Simulation summary

crystal, system, theory, work of adhesion to Li(001) by PBEsol [J/m²], wetting ratio with Li(001) by PBEsol, energy of the interface with Li(001) by PBEsol [J/m²]
B1 LiF, "partner: Li(001), face: (1 1 0)", GGA-PBEsol, 0.60, 0.62, 0.71